First-principles data

When cubic inverse perovskite Sr3GeO is calculated with PBEsol, the formation energy per atom is -1.5 eV atom⁻¹.

We ran r2SCAN on ordered Ga0.625Al0.375Sb (P3m1, no. 156) and found that its formation energy per atom is -0.2 eV atom⁻¹.

We ran rev-vdW-DF2 on intermetallic Ta2Pd3Ag (P4mm, no. 99) (remark: doubtful: it includes the strain energy of another functional's geometry) and found that its formation energy per atom is -0.2 eV atom⁻¹.

When magnesium zinc oxide (Mg5ZnO6) (P-4m2, no. 115) is calculated with SevenNet-l3i5 (machine-learned potential), the formation energy per atom is -2.4 eV atom⁻¹.